Calculated properties

crystal & case & functional & remark & result \\
\hline
pristine surface of amorphous InGaZnO₄ & surface Zn atom (bonded to 3 O, and to O of the adsorbate; 1.6 Å below the adsorbate-free surface's top heavy atom) beside adsorbed atomic O, adsorption density 0.86 nm⁻² & r2SCAN on r2SCAN+rVV10 geometries & one small patch, and a learned potential made the glass; a bond of the surface opens & net Bader charge of the zinc atom in the ground state 1.32 e; Bader atomic charge q(Zn) in the core-hole final state, hole charge counted 1.89 e \\
SiI2N(C(CH3)(NCH3))(CH3) adsorbed on Ni/Si-terminated NiSi(010) (axes b < a < c) & - & rev-vdW-DF2 & this method missed its lab check & E_f vs. CH₄(g), NH₃(g), SiH₄(g), HI(g) and H₂(g) -0.18 eV \\